First-principles data

## MgSnO2 (Imma), uniaxial strain ∥ [010]: -3.6%, transverse dimensions constant
PBE+D3(BJ) results
hole mass (harmonic mean over directions): 0.419 m_e
energy relative to the unstrained cell: 15.68 meV/atom
uniaxial stress, positive in tension: -8.676 GPa

## ordered Si0.125Ge0.875 (P3m1)
r²SCAN results
remark: doubtful: it includes the strain energy of another functional's geometry
formation energy: 0.01 eV/atom

## zinc blende AlSb, with the lattice vectors of GaSb
B3PW91 results
calculated smallest direct gap: 2.485 eV
lab value: unstrained AlSb (zincblende, F-43m): smallest direct gap = 2.22 eV (298 K, electroreflectance)

## LaFeSi (P4/nmm), -0.5% strain applied along the [110] axis
GGA-PBE results
density of states within about 0.2 eV of the Fermi level: 0.955 states/eV per atom
energy relative to the unstrained cell: 0.285 meV/atom
uniaxial stress, positive in tension: -0.847 GPa

## ordered In0.625Ga0.375P (C2)
GGA-PBEsol results
mean distance from the P site to its first shell of neighbours: 2.435 Å

## TiSn3S8, 2D form, with the lattice vectors of ZrSn3S8
GGA-PBEsol results
ionization potential: 6.51 eV

## MoSSe, 2D form, biaxial strain ε_∥ = +1%
PBE0@PBE results
remark: doubtful
electron affinity: 3.06 eV

## rock-salt ZrN (Fm-3m), +3% uniaxial strain along [111], other dimensions held
WC results
density of states within about 0.2 eV of the Fermi level: 0.335 states/eV per atom
mean Fermi velocity: 9.883 10⁵ m/s